Simulation summary

At the PET-OMat-S (machine-learned potential) level, Hf2Pd2SiGe3 in Amm2 (remark: without LO-TO splitting) shows a highest Γ-point phonon frequency of 415 cm^-1.